First-principles data

| Crystal | Symmetry | System | Method | Result |
|---|---|---|---|---|
| Ti3GeO | No. 221 | - | LDA | computed band gap 0.00 eV |
| CsNa2NbSe4 | I-42m | - | PET-MAD-S 1.6+D3(BJ) (machine-learned potential) | compression modulus 21 GPa |
| HgPbTe2 | No. 115 | - | LDA | ΔEf -0.05 eV per atom |
| Hf3Ti3S2Se10 | No. 8 | - | r2SCAN+D3(BJ) | avg. NN distance at the Ti site (6 neighbors) 2.553 Å |
| WNi7 | No. 225 | ε_[111] = +1.6%, uniaxial | SevenNet-l3i5 (machine-learned potential) | strain energy 2.883 meV atom⁻¹; axial stress under uniaxial loading (tensile positive) 5.110 GPa |
| Zr3Fe2Au | P4/mmm | - | PBEsol+DMFT | largest screened d-shell local moment in the paramagnetic phase 0.330 μ_B; maximum instantaneous local moment of a d shell 1.725 μ_B; quasiparticle mass enhancement 1.260 |
| CuPN2 | I-42d | - | vdW-DF2 | second-order elastic constant C33 291.1 GPa; second-order elastic constant C44 125.3 GPa; Hill-averaged Poisson ratio 0.273; longitudinal sound velocity vl (polycrystalline) 7.777 km s⁻¹; polycrystalline shear wave velocity 4.345 km s⁻¹; ΘD (elastic) 661.2 K |
| V5In | No. 65 | - | HSE06 | volume per atom 14.3 Å^3/atom |